Computed values

La4SnPb3O4 in No. 107 by r²SCAN => energy of mixing from LaSnO and LaPbO in the P4/nmm structure 1.421 meV/atom